Within BEEF-vdW on rescaled rev-vdW-DF2 geometries, one phosphorus atom incorporated on the silicon sublattice of NiSi at 1.6 Å below the Ni/Si-terminated (010) face (axes b < a < c) (remark: the same calculation in rev-vdW-DF2 missed its lab check on pure metals) is found to have a substitution energy of P for Si (P referenced to gas-phase PH₃ minus 3/2 H₂, Si to solid Si) of -0.12 eV and an E_segr from a like site at 5.0 Å depth to this site (negative if exothermic) of -0.10 eV.